Calculations on C on N's site next to C on Si's site in β-Si3N4 in P63/m (charge +1, on the N site with 3 Si at 1.73 Å, atom: Si with 3 N at 1.72 to 1.74 Å and 1 C at 1.93 Å, 1.9 Å from the defect) with r2SCAN yield a ground-state Bader charge of Si of 3.00 e and a Δq_Bader(Si) relative to the pristine bulk of -0.08 e.